orthorhombic As4Sc5Te (Immm) by r²SCAN -> first-step H2 uptake by mass 0.15 %
cubic SnZnZr6 (Fm-3m) by r²SCAN -> first-step H2 uptake by mass 0.51 %
trigonal In2Y3Zn (P-3m1) by r²SCAN -> first-step H2 uptake by mass 0.36 %
tetragonal GaIrZr4 (I422) by r²SCAN -> first-step H2 uptake by mass 0.16 %